At the r²SCAN+rVV10 level, W4Se5STe2 (Cm) shows a mean bond length at the S site for 3-fold coordination of 2.425 Å and a mean bond length at the Se site for 3-fold coordination of 2.536 Å.
According to r²SCAN+D3(BJ), W3MoSO7 (Pm) has a mean bond length at the S site for 3-fold coordination of 2.364 Å and a mean bond length at the O site for 3-fold coordination of 2.039 Å.